Q: What does RPBE + transition-state theory with r²SCAN vibrations give for orthorhombic AlCu₃ [Pmmn] (stoichiometric crystal, with the a axis shorter than b) (remark: the same calculation in r2SCAN missed its lab check on diffusion in compounds; leaves out a mechanism that could be faster; a lower path may exist)?
A: The activation energy for net-transport (not tracer) diffusion of Cu along the a axis at 300 °C is 1.62 eV, the log10 of the mass-transport (non-tracer) diffusion coefficient of Cu along the a axis in cm²/s at 100 °C is -23.3, the log10 of the mass-transport (non-tracer) diffusion coefficient of Cu along the a axis in cm²/s at 300 °C is -15.7 and the log10 of the mass-transport (non-tracer) diffusion coefficient of Cu along the a axis in cm²/s at 400 °C is -13.6.